Rb2Zn3O4 (221) (C2/c, monoclinic) / r2SCAN / surface energy 0.56 J m-2
Bi3Al5O12 (100) (Ia-3d, cubic) / r2SCAN / surface energy 1.21 J m-2
ZrRhAs (210) (F-43m, cubic) / r2SCAN / surface energy 1.92 J m-2
GdIr3B2 (20-21) (P6/mmm, hexagonal) / r2SCAN / surface energy 2.01 J m-2
CdZn7Sn8As16 (105) (I-4, tetragonal) / r2SCAN / surface energy 0.74 J m-2
Sc2Cu2In (P4/mbm), (211) surface / r2SCAN / surface energy 1.44 J m-2
Ca2MnAlO5 (411) (Ima2, orthorhombic) / r2SCAN / surface energy 1.45 J m-2
Ti2ZnGa (211) (P4/mmm, tetragonal) / r2SCAN / surface energy 1.90 J m-2
Mn3ZnN antiperovskite (111) / r2SCAN / surface energy 1.69 J m-2
Sc4Ir7Ga6 (111) (Im-3m, cubic) / r2SCAN+rVV10 / surface energy 1.95 J m-2
Y3InN2 (P63/mmc), (10-10) surface / r2SCAN / surface energy 1.08 J m-2
In5Bi3 (114) (I4/mcm, tetragonal) / RPBE / surface energy 0.17 J m-2
ZrTi2 (21-30) (P6/mmm, hexagonal) / LDA / surface energy 2.20 J m-2
LiCu2Sn (10-11) (P63/mmc, hexagonal) / r2SCAN / surface energy 1.10 J m-2
Hf2PdAl3 (21-30) (P63/mmc, hexagonal) / r2SCAN / surface energy 1.96 J m-2
TiTe3 (10-2) (P21/m, monoclinic) / rev-vdW-DF2 / surface energy 0.29 J m-2
AgCdInSe3 (310) (C2221, orthorhombic) / r2SCAN+rVV10 / surface energy 0.47 J m-2
LaRuSiN (201) (P4/nmm, tetragonal) / r2SCAN / surface energy 0.17 J m-2
LiHoGe (30-31) (P-62m, hexagonal) / r2SCAN / surface energy 1.29 J m-2
La3NbO7 (101) (Cmcm, orthorhombic) / r2SCAN (remark: may be polar) / surface energy 1.07 J m-2
Sn4(C2O4)(PO4)2 (001) (P21/c, monoclinic) / r2SCAN / surface energy 0.37 J m-2
Rb2AgIn7 (103) (P4mm, tetragonal) / r2SCAN / surface energy 0.46 J m-2
Mo3Ni3N (110) (Fd-3m, cubic) / r2SCAN+rVV10 / surface energy 3.07 J m-2
Sb3TeSe6 (001) (P21/m, monoclinic) / r2SCAN+rVV10 (remark: perhaps lowered by a distortion) / surface energy 0.20 J m-2